Simulation summary

Bi substituting for Hf in HfTe (P4/nmm) (1 in 16) was studied in DFT-LDA (remark: doubtful: it includes the strain energy of another functional's geometry), where its substitution energy equals 2.13 eV.
Within DFT-LDA, S substituting for Br in CsGeBiBr6 (P312) (1 in 18) (remark: doubtful: it includes the strain energy of another functional's geometry) is found to have a substitution energy of 1.76 eV.
Within DFT (PBEsol), P replacing S in tolovkite (IrSbS) (P2₁3, cubic) (on 1 of 8 sublattice sites) is found to have a substitution energy of 0.63 eV.
Ta replacing Zr in MgZrRhIn (F-43m, cubic) (on 1 of 16 sublattice sites) was studied in DFT (PBEsol) (remark: doubtful), where its substitution energy equals 1.45 eV.
P substituting for C (next to 3 Hf, 1 Nb and 2 Ta) in Hf3Ta4NbC8 (P2/m) (1 in 16) was studied in PET-OMat-S (machine-learned potential), where its substitution energy equals 1.58 eV.
Ti replacing Nb (site 1 of 3) in Nb₅WC₂N₄ (Imm2, orthorhombic) (on 1 of 10 sublattice sites) was studied in DFT (PBEsol), where its substitution energy equals -0.28 eV.
I substituting for Cl in AgBi2Se3Cl (P21/m) (1 in 4) was studied in DFT (PBEsol), where its substitution energy equals 0.77 eV.
Within HSE06 hybrid DFT, S replacing P in Ga₄PAs₃ (P-4m2, tetragonal) (on 1 of 4 sublattice sites) (remark: doubtful: it includes the strain energy of another functional's geometry) is found to have a substitution energy of 0.85 eV.